| formula | space group | case | functional | remark | result |
|---|---|---|---|---|---|
| fluorine-on-oxygen substitutional defect in InGaZnO<sub>4</sub> (amorphous, 3 K/ps cooling) | - | at an O site originally bonded to Zn at 1.97 Å, In at 2.10 Å, In at 2.27 Å, In at 2.45 Å | HISS | a learned potential made the glass; not checked against measurements; one site in one model | reaction energy ΔE for V_O (charge 0) + ½F<sub>2</sub> → filled site (charge +1) with E<sub>F</sub> at the conduction band minimum (negative if favourable) -4.83 eV; reaction energy ΔE for V_O (charge +2) + ½F<sub>2</sub> → filled site (charge +1) with E<sub>F</sub> at the conduction band minimum (negative if favourable) -5.32 eV |
| bare NiAl(110) | - | N atom (bonded to 2 C and Si, and to Al of the surface) of intact adsorbed SiH2(NMe2)2, coverage 1.08 per nm² | PBEsol ΔSCF on r2SCAN+rVV10 geometries | not checked against measurements | core-level N 1s binding-energy shift (relative to N bonded to 2 C and Si in gaseous SiH2(NMe2)2, after adding the adsorbate-free surface's work function) 0.11 eV |
| Ag on Ir(100) in pseudomorphic registry | - | - | r2SCAN+rVV10 | this method missed its lab check on wetting | ΔE<sub>f</sub> (ML 1) per atom vs. unstrained bulk metal, negative for wetting -0.54 eV; energy cost per atom of growing monolayer 2 from strain-free bulk metal -0.02 eV; energy cost per atom of growing monolayer 3 from strain-free bulk metal 0.03 eV; change in surface free energy from the first ML at 0 K, with the metal chemical potential set to the bulk metal -1.18 J m⁻²; binding energy per atom of the first monolayer relative to free atoms (positive = bound) 3.71 eV; energy change per atom on swapping the first monolayer with the substrate's outermost layer 1.64 eV |
| Cu<sub>2</sub>Al<sub>3</sub> | #164 | missing Al atom | GGA-PBEsol | the same calculation in r2SCAN missed its lab check on diffusion in compounds; its lowest form is Cu vacancy plus Cu on Al's site | basal-plane migration energy 0.93 eV; sum of defect formation energy and basal-plane migration barrier, stoichiometric crystal at 300 °C 1.16 eV; in-plane (basal) migration barrier E<sub>m</sub> (reference: lowest metastable intermediate on the path) 0.63 eV; migration energy along the c axis 0.95 eV; activation enthalpy for diffusion parallel to c, ΔH<sub>f</sub> + ΔH<sub>m</sub>, at stoichiometry and 300 °C 1.18 eV; diffusion barrier along [001] with the lowest metastable state along the pathway as the energy zero 0.65 eV |
| Cl_O in amorphous In-Ga oxide (In:Ga = 1:2) | - | at an O site originally bonded to Ga at 1.94 Å, Ga at 1.97 Å, In at 2.19 Å | r²SCAN | a learned potential made the glass; not checked against measurements; one site in one model; includes a lasting rearrangement of the glass | transition level ε(+/−) measured down from the CBM -1.03 eV |
| silicon (Si) | - | H interstitial neighboring a single vacancy, charge 0, spin 1/2, about Cs symmetry, nucleus: Si with 4 Si at 2.35 to 2.36 Å, 3.81 Å from the atom with the most spin, mean of 2 alike | HSE06 | the isotropic part lacks core polarization | ²⁹Si a<sub>iso</sub> -29.3 MHz; b(²⁹Si) (A∥ = a + 2b) -4.81 MHz |
| W (110), bare | - | tetrakis(dimethylamido)zirconium adsorbed on a full inhibitor layer of butanethiol (bound by BuSH → C4H9* + S* + ½ H2; 2.7 per nm²), less one molecule per cell,, 1.48 nm² cell | r2SCAN+rVV10 | not checked against measurements; its electronic state is in doubt | adsorption energy of the intact molecule, negative when bound -1.11 eV |
| HfF<sub>4</sub>(100) with a single extra HfF<sub>4</sub> formula unit | - | reaction HfCl* + 3 F* → HfF3Cl(g) at the added Hf atom (originally bonded to 6 F), 1.52 nm² cell | rev-vdW-DF2//r2SCAN+rVV10 | not checked against measurements | E<sub>des</sub>(etch product) 1.32 eV |
| amorphous In-Ga-Zn oxide (In:Ga:Zn = 5:1:6) | - | In atom (bonded to 5 O at 2.03 to 2.20 Å), defect-free, quenched sample 3 | HSE06 on r2SCAN geometries | such values missed their lab check, which had only other elements; a learned potential made the glass; the sign means little, as η is near 1 | nuclear quadrupole interaction constant C_Q(¹¹⁵In) 198 MHz |
| tungsten disilicide (WSi<sub>2</sub>) | #139 | C atoms dispersed at random in the lattice interstices, 5.8 per 100 lattice sites | r2SCAN on PBEsol geometries | the interstitials may not be on their most stable site | rough proportion of the projected density of states (PDOS) at the Fermi energy due to tungsten 78 %; rough proportion of the projected density of states (PDOS) at the Fermi energy due to silicon 18 %; rough proportion of the projected density of states (PDOS) at the Fermi energy due to carbon 4 % |
| dangling bond on an N atom bonded to three Ga, near the Al<sub>2</sub>O<sub>3</sub>–GaN(0001) interface | - | 1.1 Å into the GaN from interface 2, the N face, (000-1), of GaN against Al2O3, total charge +1, reaction: among the atoms of N-H + H on an anion, a step that breaks N-H, Al-O, Al-O, Al-O and O-H and forms N-H, Al-O, O-Al, Al-O and O-H | r²SCAN | one path at one site in one model; a more direct path may be much lower; only H's modes are counted; not checked against measurements | zero-point energy correction to the forward activation energy, with hydrogen -0.159 eV; ZPE correction to E<sub>a</sub>,fwd with D in place of H -0.113 eV; ΔZPE of the reverse barrier with hydrogen -0.159 eV; zero-point contribution to the barrier of the back reaction with deuterium -0.112 eV; ZPE correction to ΔE<sub>rxn</sub> with ordinary hydrogen (protium) 0.000 eV; ZPE correction to ΔE<sub>rxn</sub> with D in place of H 0.000 eV |
| Al3Sc | Pm-3m | Ge on Sc's site | RPBE on r2SCAN geometries | not checked against measurements | E<sub>sol</sub>(Ge), μ_Ge = E<sub>bulk</sub>(Ge), μ_Sc = E<sub>bulk</sub>(Sc) 2.96 eV |
| gas-phase reaction Sn(vinyl)4 → Sn(vinyl)3 + vinyl | - | - | r2SCAN-D4//PBE0-D3(BJ) | not checked against measurements | ΔH<sub>diss</sub>(298 K) of the bond 285.1 kJ mol⁻¹ |
| α-quartz silica | #154 | substitutional C impurity at the O site neighboring a substitutional C impurity at the O site, charge -1, spin 1/2, about C1 symmetry, nucleus: O with 2 Si at 1.60 to 1.64 Å, 2.86 Å from the atom with the most spin | HSE06 | - | a<sub>iso</sub>(¹⁷O) -10.9 MHz; A<sub>dip</sub>(¹⁷O) (A∥ = A<sub>iso</sub> + 2A_dip) -1.74 MHz; ¹⁷O quadrupolar coupling constant C<sub>Q</sub> -5.13 MHz; η<sub>Q</sub> 0.32; local spin population from Voronoi analysis 0.013 electrons; s contribution to the site's PAW-sphere spin magnetisation 0.001 electrons |
| initially clean diamond(100)-(2×1) with symmetric dimers after adsorption of 23.7 O atoms per nm² | - | reaction 1/2 O2(g) → O(surface), 1.01 nm² cell | RPBE//r2SCAN+rVV10 | r2SCAN+rVV10 missed its lab check on metals; a rebuilt layer, which a real surface needn't reach; r2SCAN+rVV10's magnetism here may be an artefact | mean reaction energy between zero coverage and this coverage -2.11 eV; mean energy change of the reaction on going from 15.8 nm⁻² to this coverage -1.26 eV |
| substrate-free Hf<sub>0.5</sub>Zr<sub>0.5</sub>O<sub>2</sub> film 8 cation layers thick, cut parallel to the (112) plane of the tetragonal P42/nmc crystal | - | indexed on a 3.6 × 3.6 × 5.2 Å cell, Hf and Zr in alternate planes, with 3 × (O added as a peroxide) on each face per 37 Å² cell | r2SCAN on r2SCAN+rVV10 geometries | not checked against measurements | parent bulk phase energy with the monoclinic (P21/c) bulk set to zero 114.1 meV per cation |
| gas-phase reaction PtO2 → PtO + O | - | - | a collision-limit estimate on PBE0-D3(BJ) with Lindemann falloff | not checked against measurements | log10 of an upper bound on the rate constant in s⁻¹ at 300 °C, in 100 Pa of N<sub>2</sub> -27.8 |
| gaseous MoH2Cl2⁻ | - | quartet, anion of: dichlorodihydridomolybdenum | PBE0-D3(BJ)//ωB97X-D3(BJ) | the doublet is spin-contaminated, so the true gap may differ much | ΔE<sub>elec</sub> (doublet − quartet) 0.59 eV |
| Cu (111), bare | - | reaction FC6H4NH2 → C6H5FN* + H* (by C-H scission), 0.88 nm² cell | optB88-vdW//r2SCAN+rVV10 | r2SCAN+rVV10 missed its lab check on barriers | activation energy E<sub>a</sub> referenced to the adsorbed state 1.61 eV; saddle-point energy relative to the isolated reactants 0.62 eV |
| pristine (100) surface of TiN | - | reaction Ru(PhEt)(Et-chd) → Ru(PhEt)* + Et-chd* (Ru(PhEt)(Et-chd) = (1-ethyl-1,4-cyclohexadiene)(ethylbenzene)ruthenium) at a full inhibitor layer of aniline (bound by aniline → C6H6N* + ½ H2; 4.5 per nm²), less one molecule per cell,, 1.78 nm² cell | r2SCAN+rVV10 | not checked against measurements; a higher saddle may lie on the way; from a constrained structure, not a true saddle | saddle-point energy relative to the isolated reactants 1.71 eV; shift of the transition-state energy by the inhibitor, inhibited less uninhibited surface, each at its best site 1.60 eV |
| second intermediate in the aqueous cleavage of the Ge-O bond of Ge(OH)3-OGeH3 (a cluster model of GeO2) by water | - | 3 further explicit waters, in pure water, associative path; at this point: adduct | ωB97M-V/SMD//B3LYP-D4 | - | Ge-O WBO (bond to leaving group) 0.63; IAO partial charge of the central Ge 1.70 e; IAO charge on the leaving O -0.91 e |
| breakdown of CHNH<sub>2</sub> already adsorbed on Al-terminated θ-CuAl<sub>2</sub>(001) into co-products NH<sub>2</sub>* and CH* | - | - | harmonic transition-state theory on rev-vdW-DF2 | this method missed its lab check on barriers | base-10 logarithm of the forward reaction rate constant in s⁻¹ at 200 °C 3.6; base-10 logarithm of the forward reaction rate constant in s⁻¹ at 300 °C 5.4; base-10 logarithm of the forward reaction rate constant in s⁻¹ at 400 °C 6.7; log10 of the backward rate constant in site⁻¹ s⁻¹ at 300 °C and unit coverages -2.9 |
| C at the Σ3 (112)[1-10] symmetric tilt grain boundary in fcc Rh | - | interstitial, 2.83 solute atoms per nm² | r2SCAN + Landauer transport | this method missed its lab check on pure metals' clean boundaries; may not be converged | solute-induced increase in specific grain boundary resistance 0.013 fΩ m²; resistance-area product 0.380 fΩ m²; electron reflection coefficient R (mean) 46.8 %; Landauer conductance per unit area 1.230 ×10¹⁵ S/m² |
| splitting of surface-bound SiH<sub>3</sub>Cl into adsorbed SiH<sub>2</sub>Cl and one hydrogen adatom on the silicon-terminated (112) face of tetragonal MoSi<sub>2</sub> precovered with 14.5 fluorine atoms per square nanometer | - | 1.24 nm² cell | harmonic transition-state theory on optB88-vdW//rev-vdW-DF2 | the same calculation in rev-vdW-DF2 missed its lab check on clean surfaces' barriers; the layer has a lower arrangement that the search missed; the surface itself rearranges; the layer rearranges into a higher form than its reference, and a lower one may exist; may include a further rebuilding of the surface | log10 of the reactive sticking probability at 300 °C, assuming no blocking by the layer -12.0 |